First-principles data

PBEsol gives Si: the Si(001) surface with 2 O and 4 H added, and 2 Si removed, structure a33fc3 an energy relative to the starting structure of -0.42 eV.

PBEsol predicts that SiC: 4H-SiC with 4 C added and 1 Si removed, in charge state −2, structure 28525c has an energy relative to the starting structure of 0.00 eV.

PBEsol gives Al2O3: α-Al2O3 with 4 N added and 2 O removed, in charge state −2, structure f4a38b an energy relative to the starting structure of -2.46 eV.

PBEsol gives HfO2: polar orthorhombic HfO2 with 1 La, 1 O, 1 Y and 2 H added, and 2 Hf removed, in charge state −2, structure 19bc73 an energy relative to the starting structure of -1.84 eV.

r²SCAN gives MoS2: monolayer MoS2 with 2 C and 2 H added, and 2 S removed, structure c31b6c an energy relative to the starting structure of -0.32 eV.

PBEsol gives AlN: AlN with 2 Ge added, and 2 Al and 1 N removed, in charge state +1, structure 8d2099 an energy relative to the starting structure of -1.16 eV.

PBEsol gives SiO2: α-quartz with 1 Al, 1 C and 3 H added, and 2 Si removed, in charge state −1, structure b5d491 an energy relative to the starting structure of -0.01 eV.